crystal	symmetry	system	method	remark	result
hydrogenated amorphous silicon carbon nitride (SiCN:H) with 39 at.% H (model composition Si36N22C28H54)	-	reaction Si-N + NH3 → Si-NH2 + H-N of one molecule with one Si-N bond, one typical scissile bond (1.72 Å), attack at Si bearing 3 N and 1 C, leaving-group N attached to 1 H and 2 Si at 118° and 128° to the scissile bond	r²SCAN+rVV10	this method missed its lab check on reaction energies; the glass is a bond-switching model; other bonds change too	free energy of reaction (each gas at 1 bar, 25 °C) 1.31 eV; free energy of reaction (each gas at 1 bar, 400 °C) 1.95 eV; free energy of reaction (each gas at 1 bar, 900 °C) 2.77 eV
Cu	Fm-3m	Fe migration by the vacancy mechanism, on Cu's site, paired with a vacancy of Cu	r²SCAN	this method missed its lab check on differences between solutes	activation energy of diffusion with equilibrium vacancies 1.93 eV; activation energy of diffusion at a fixed vacancy concentration 0.77 eV